Simulation summary

PbCdSnTeSe2 (Cm, No. 8) by LDA (VWN) (remark: doubtful: it includes the strain energy of another functional's geometry) → energy of mixing from PbCdSnTe3 and PbCdSnSe3 in the Cm structure 8.949 meV/atom